Calculated properties

| Compound | Symmetry | Functional | Remark | Mixing enthalpy with respect to P4/mmm KBa2BiO and P4/mmm KBa2SbO [meV/atom] |
|---|---|---|---|---|
| monoclinic K3Ba6BiSb2O3 | C2/m | LDA | doubtful: it includes the strain energy of another functional's geometry | -0.110 |
| monoclinic K3Ba6Bi2SbO3 | C2/m | PBEsol | - | 0.305 |